Calculated properties

HSEsol predicts that MgBaO$_2$ [P3$_1$21] has a computed smallest valence-to-conduction band separation at the same k-point of 4.86 eV, a ρ of 4.88 g/cm^3 and an E$_{compound}$ − E$_{competing}$ phases of 59 meV/atom. r²SCAN, for the best-conducting or the mean polarisation predicts that AlMoZr [Amm2] (remark: above a zero of ε1 at 1.58 eV that is too damped to count) has an energy ħω_pl of the lowest plasma resonance (highest-conductivity or mean polarisation) of 18.36 eV. perturbation theory (r²SCAN) gives Cd2ZnTe3 [Cc] (temperature: 600, bands: hse06, carriers: holes, doping: 19) a high-frequency dielectric constant used as input to AMSET of 7.6. r²SCAN+rVV10 predicts that CsTe$_4$Se$_2$ [P1] has a magnetization M of 0.00 μB/atom. anisotropic Eliashberg theory in r²SCAN predicts that Pt$_2$LaB$_2$C [I4/mmm] has a Tc within anisotropic Migdal-Eliashberg theory at the r2SCAN level of 12.1 K. In experiments on it, the superconducting temperature is 10 K (LuNi2B2C type). r²SCAN predicts that In$_2$Sc$_2$Se [R$\bar{3}$m] has a magnetization M of 0.00 μB/atom. AMSET without the carriers' screening of phonons (r²SCAN's bands fitted to HSE06's, with spin-orbit coupling) gives SnGe2O6 [C2/c] a hole mobility at 900 K (AMSET) of 0.0 cm²/Vs, a (S²σ)_max for hole doping (AMSET, T = 900 K) of 0.8 μW/(cm K²), an AMSET-predicted Seebeck coefficient α at n$_h$ = 10¹⁹ cm⁻³ and T = 900 K of 646 μV/K, a ZT_max (p-type, T = 900 K, κ$_{ph}$ assumed) of 0.07, a hole mobility μ$_h$ at 900 K along the second-highest-mobility axis (AMSET) of 0.0 cm²/Vs and a Fröhlich scattering rate for holes in the pristine material at 900 K of 1422.8 per ps. r²SCAN+U gives spinel Ga$_2$MnO$_4$ a maximum local moment m$_{max}$ of 4.05 μB, a magnetization of 0.00 T and a min(E$_{non}$-FM) − E$_{FM}$ of -24 meV per magnetic atom. Experimentally, Ga2MnO4 (Fd-3m) has an ordered moment of 3.6 μB (spinel, for Mn, Mn2+ on tetrahedral A sites, neutron diffraction). HSE06 predicts that Si$_2$BP [I$\bar{4}$2d] has an electron complexity factor (HSE06) of 2.5, a HSE06 conduction-band effective mass in the light-mass direction of 0.22 m0, a HSE06 electron effective mass along the heaviest direction of 1.84 m0, a smallest HSE06 direct gap between the first and second conduction bands near the band edge of 0.00 eV, an assured N$_v$*K* for electrons (HSE06) of 1.8 and an assured electron DOS mass m$_{de}$ calculated with the HSE06 hybrid functional of 0.54 m0. r²SCAN predicts that CuZr$_2$Sb$_3$ [P$\bar{4}$m2] has a compression modulus of 98 GPa. r²SCAN predicts that monoclinic AlNbO4 [C2/m] has a ρ of 4.33 g/cm^3, an E$_{compound}$ − E$_{competing}$ phases of -27 meV/atom and a cohesive energy of 6.66 eV per atom. HSE06 gives YIn3N4 [Cm] a formation energy per atom of -0.33 eV per atom. r²SCAN gives GaMn$_3$V$_2$(131) [Cmmm] an E$_{surf}$ of 1.88 J m-2. DD-r²SCANH with spin-orbit coupling gives ThK$_2$S$_3$ [C2/m] a computed energy band gap of 4.86 eV. a calculation of the electrons' pair interaction (RPA screening on LDA's bands, with Morel-Anderson retardation) predicts that Nb2Ni5 [Ibam] has a renormalized Coulomb parameter μ* at a phonon frequency of 25 meV of 0.13. r²SCAN+rVV10 predicts that AlTa$_3$C$_2$ MAX phase(10$\bar{1}$0) has an electron work function of 3.94 eV.